First-principles data

Crystal; Space group; System; Theory; Remark; Result
α-quartz silicon dioxide; P3221; nitrogen-phosphorus pair (NO–PSi), charge 0, C1 symmetry, local vibrational mode: the highest of 3, shared by the defect's P and N; PBEsol at r2SCAN's lattice; its lab check passed, but had no case like this; wave number within the harmonic approximation 1368 cm-1
Si(111)–CH3 at 100% coverage of the Si atop sites; -; band of the umbrella of CH3 bonded to Si (9 modes per cell), 1.2 nm² supercell; GGA-PBEsol; -; mean harmonic wavenumber weighted by IR intensity 1206 cm-1